bixbyite yttria, Zr–vacancy complex (Zr(Y)–Va(Y)), charge -1, spin 1/2, on the Y site with 6 O at a mean 2.28 Å and the Y site with 6 O at a mean 2.28 Å, about C1 symmetry, nucleus: Y with 6 O at 2.11 to 2.40 Å, 2.4 Å from the atom with the most spin / HSE06 (remark: this charge is never the stable one; the isotropic part lacks core polarization) / ⁸⁹Y isotropic hyperfine coupling constant 5.28 MHz / anisotropic ⁸⁹Y hyperfine parameter b (A∥ = a + 2b) -0.71 MHz
ordered Hf0.5Zr0.5O2 (space group Pc), F–Y complex (F(O)–Y(Zr)), polar orthorhombic phase, Hf and Zr in alternate (001) planes, charge -1, spin 1/2, on the O site with 1 Hf and 2 Zr at a mean 2.11 Å, about C1 symmetry, nucleus: Y with 7 O at 2.14 to 3.05 Å and 1 F at 2.34 Å, part of the defect, 4.01 Å from the atom with the most spin / PBEsol on HSE06 geometries (remark: hardly checked against measurements for such a metal; this charge is never the stable one; the isotropic part lacks core polarization) / ⁸⁹Y isotropic hyperfine coupling constant 0.08 MHz / anisotropic ⁸⁹Y hyperfine parameter b (A∥ = a + 2b) -0.05 MHz
rutile TiO2 (space group P42/mnm), Y on Ti's site, charge 0, spin 1/2, about C1 symmetry, nucleus: Y with 6 O at 2.15 to 2.20 Å, part of the defect, 3.52 Å from the atom with the most spin / PBEsol on HSE06 geometries (remark: the isotropic part lacks core polarization) / ⁸⁹Y isotropic hyperfine coupling constant 0.52 MHz / anisotropic ⁸⁹Y hyperfine parameter b (A∥ = a + 2b) -0.04 MHz
monoclinic hafnia (space group P21/c), C–Y complex (C(O)–Y(Hf)), charge +2, spin 1/2, on the O site with 3 Hf at a mean 2.08 Å, about C1 symmetry, nucleus: Y with 6 O at 2.14 to 2.29 Å and 1 C at 2.66 Å, part of the defect, 2.66 Å from the atom with the most spin / HSE06 (remark: the isotropic part lacks core polarization) / ⁸⁹Y isotropic hyperfine coupling constant 1.84 MHz / anisotropic ⁸⁹Y hyperfine parameter b (A∥ = a + 2b) -0.22 MHz